{"compound": "a free-standing (101) film of 5 cation layers cut from tetragonal (P42/nmc) Hf0.5Zr0.5O2", "system": "indexed on a 3.6 × 3.6 × 5.2 Å cell, Hf and Zr in alternate planes, with 3 NH3 taken up on each face per 45 Å² cell", "method": "LDA on r2SCAN+rVV10 geometries", "remark": "not checked against measurements; it may have no barrier to the lower form; only metastable", "surface formation energy (mean of both faces, relative to the crystal and free NH3 at 0 K) [J m-2]": 0.07, "formation energy relative to monoclinic P21/c bulk and gas-phase NH₃ at 0 K [meV per cation]": 103.6}
{"compound": "a free-standing (101) film of 6 cation layers cut from polar orthorhombic (Pca21) ZrO2", "system": "polar axis c, with 3 H2O taken up on each face and 1 × (H⁺ taken off on the positive face and H⁺ added on the negative face) per 37 Å² cell", "method": "one-shot HSE06 on r2SCAN+rVV10 orbitals and geometries", "remark": "not checked against measurements", "surface formation energy (mean of both faces, relative to the crystal and free H2O at 0 K) [J m-2]": -0.03}